1. hexagonal cesium cobalt trichloride (CsCoCl3) (P63/mmc): r2SCAN+U net spin moment 0.00 Bohr magnetons per atom
2. tetragonal Ni2ZnGa (P4/mmm): r2SCAN net spin moment 0.00 Bohr magnetons per atom